DFT results

Calculations on an In atom (bonded to 5 O; 2.61 Å from the defect) at interstitial H (charge +1; as a hydroxyl; nearest metals Zn at 2.2 Å, Ga at 2.3 Å, In at 2.4 Å, In at 2.6 Å and Zn at 2.7 Å) in amorphous InGaZnO4 with r2SCAN meta-GGA (remark: such values missed their lab check, which had only other elements; a learned potential made the glass) yield a ¹¹⁵In quadrupolar coupling constant C_Q of 171 MHz and an asymmetry ηQ of the quadrupole coupling tensor of 0.57.